First-principles data

| crystal | theory | remark | formation energy with CH<sub>4</sub>(g) and H<sub>2</sub>(g) as reference states [eV] |
|---|---|---|---|
| C(CH<sub>2</sub>CH<sub>3</sub>)CH<sub>2</sub>CH<sub>2</sub>CHCH ring adsorbed on Ir(100) | RPBE//rev-vdW-DF2 | the same calculation in rev-vdW-DF2 missed its lab check | 6.88 |